DFT results

At the r2SCAN-D4//ωB97X-D3(BJ) level, gaseous Ru(CH3CH(CH3)O)Cl3 shows a singlet–triplet gap (E_T − E_S) of 15.2 kJ mol⁻¹.
At the PW6B95-D3(BJ)//ωB97X-D3(BJ) level, gaseous Ir(N(CH3)2)Cl2 (remark: strong spin-orbit coupling is left out) shows a singlet–triplet gap (E_T − E_S) of 27.5 kJ mol⁻¹.
At the ωB97M-V//ωB97X-D3(BJ) level, gaseous CoH(PF3)3 shows a singlet–triplet gap (E_T − E_S) of 20.7 kJ mol⁻¹.
According to PBE0-D3(BJ)//ωB97X-D3(BJ), gaseous Rh(CH3N(CH3)NH)Cl2 has a singlet–triplet gap (E_T − E_S) of 15.4 kJ mol⁻¹.
At the PBE0-D3(BJ)//ωB97X-D3(BJ) level, gaseous Ni(CH3N(CH3)NH)Cp shows a singlet–triplet gap (E_T − E_S) of 14.4 kJ mol⁻¹.